{"compound": "bare TiSi2(001) (C54 phase) vs OH-terminated amorphous HfO2 (6.7 groups/nm²)", "system": "initial uptake of tetrakis(dimethylamido)hafnium after the inhibitor (dimethylamino)trimethylsilane (100 Pa; a layer with a one-molecule gap in each cell wherever it stays), precursor pressure of 10 Pa", "method": "transition-state theory on optB88-vdW//r2SCAN+rVV10 (no better than guessing on published processes)", "remark": "r2SCAN+rVV10 missed its lab check on sticking probabilities; first steps on ideal surfaces, not a film's selectivity; one patch of a glass that a learned potential made; the slab has a lower form; this approach missed its lab check on selectivity; uptake on HfO2 is rough; uptake on TiSi2(001) is rough", "base-10 logarithm of the TiSi2(001)-to-HfO2 uptake rate ratio at 150 °C": 0.0, "base-10 logarithm of the TiSi2(001)-to-HfO2 uptake rate ratio at 250 °C": 0.1}